Computed values

Pd2Si (P31m), Ca substituting for Pd (4-fold site), 1 in 18
functional: DFT-PBEsol
ΔE_sub: 1.90 eV

2H-BaNiO₃, vanadium-on-Ni substitution, site fraction 1/6
functional: DFT-PBEsol
ΔE_sub: -4.99 eV

zirconium tin platinum sulfide (Zr₂SnPtS₈) (P3̄m1), vanadium-on-Pt substitution, site fraction 1/4
functional: r2SCAN+rVV10
ΔE_sub: -0.69 eV

intermetallic TaPt₂ (I4/mmm), Co-on-Pt substitution (CoPt), site fraction 1/18
functional: PET-OMat-S (machine-learned potential)
ΔE_sub: 1.04 eV

indium sulfide (In₂S₃) (P1), Sb-on-S substitution (SbS) (site 2 of 3), site fraction 1/21
functional: SevenNet-0+D3(BJ) (machine-learned potential)
remark: doubtful: this method may have relaxed the cell to another structure than the given one
ΔE_sub: 1.37 eV

Sc4Ag2CuAl (R-3m), Au substituting for Ag, 1 in 8
functional: DFT-HSE06
ΔE_sub: -1.22 eV

Pt₂SSe₂Te (Cm), P-on-S substitution (PS) (site 1 of 2), site fraction 1/6
functional: HSE06+D3(BJ)
remark: doubtful: it includes the strain energy of another functional's geometry
ΔE_sub: 0.26 eV

magnesium bismuth fluoride (MgBi₂F₁₂) (P1̄), Cl-on-F substitution (ClF) (site 4 of 6), site fraction 1/24
functional: SevenNet-0+D3(BJ) (machine-learned potential)
ΔE_sub: 1.83 eV

barium strontium platinum oxide (BaSrPtO₃) (C2/m), P-on-O substitution (PO) (site 2 of 3), site fraction 1/18
functional: SevenNet-l3i5 (machine-learned potential)
ΔE_sub: 4.02 eV

intermetallic Ba₃Zn₂Sn₂ (C2/m), Sr-on-Ba substitution (SrBa) (8-fold site), site fraction 1/12
functional: SevenNet-0 (machine-learned potential)
ΔE_sub: 0.10 eV

UAgCu4 (F-43m), Ta substituting for U, 1 in 4
functional: DFT-HSE06
remark: not the ground state; doubtful: it includes the strain energy of another functional's geometry
ΔE_sub: -1.06 eV

Al5As4Sb (Cm), Si substituting for As (site 2 of 4), 1 in 20
functional: DFT-PBEsol
ΔE_sub: 1.83 eV

Ga₂Si₂O₇ (P2₁/c), Al-on-Ga substitution (AlGa), site fraction 1/8
functional: DFT-r2SCAN
ΔE_sub: -3.02 eV

ordered In₀.₅Al₀.₅S (Ima2), Zn-on-Al substitution (ZnAl), site fraction 1/8
functional: DFT-HSE06
remark: doubtful: it includes the strain energy of another functional's geometry
ΔE_sub: 1.73 eV

In2Ga2AlSb5 (I-4m2), Zn substituting for Ga, 1 in 6
functional: DFT-PBEsol
ΔE_sub: 0.42 eV

intermetallic MoMnNi₁₄ (P4/mmm), Cu-on-Ni substitution (CuNi) (site 1 of 5), site fraction 1/28
functional: MACE-MPA-0 (machine-learned potential)
ΔE_sub: -0.05 eV

fluorite-type CoSi2 (Fm-3m), Re substituting for Si, 1 in 16
functional: DFT-HSE06
ΔE_sub: 0.81 eV

intermetallic ScAg₂In₄ (P4/mmm), Cd-on-In substitution (CdIn), site fraction 1/16
functional: DFT-HSE06
remark: doubtful: it includes the strain energy of another functional's geometry
ΔE_sub: 0.10 eV

Cd6STe5 (P3m1), Al substituting for Cd (site 4 of 6), 1 in 18
functional: DFT-HSE06
remark: doubtful: it includes the strain energy of another functional's geometry
ΔE_sub: 1.14 eV

titanium silicide (TiSi₂) (P3₂12), Mg-on-Ti substitution (MgTi), site fraction 1/9
functional: DFT (LDA)
remark: doubtful: it includes the strain energy of another functional's geometry
ΔE_sub: 2.95 eV

yttrium scandium indium nitride (YSc₂InN₄) (Pmmm), Ge-on-In substitution (GeIn), site fraction 1/4
functional: PET-OMat-S+D3(BJ) (machine-learned potential)
ΔE_sub: 0.57 eV

Ca4Cu (Pm-3m), Li substituting for Cu, 1 in 8
functional: PET-OMAD-S (machine-learned potential)
ΔE_sub: 0.78 eV

intermetallic Au₁₃In₃ (P6̄m2), Cd-on-In substitution (CdIn) (site 1 of 2), site fraction 1/6
functional: MACE-MPA-0 (machine-learned potential)
ΔE_sub: -0.07 eV

MgScRhIn3 (Pmma), Ta substituting for Sc, 1 in 4
functional: MS-B86bl
remark: doubtful: it includes the strain energy of another functional's geometry
ΔE_sub: 3.07 eV